{"compound": "PtNiSi2(100) surface", "space_group": "Pmn2_1", "system": "7.0 Å film", "method": "WC", "remark": "doubtful: it includes the strain energy of another functional's geometry", "E_surf [J m⁻²]": 1.84}
{"compound": "ZrTiSi4(010) surface", "space_group": "Pmmn", "system": "7.2 Å film", "method": "PBE+rVV10L", "remark": "doubtful: it includes the strain energy of another functional's geometry", "E_surf [J m⁻²]": 1.77}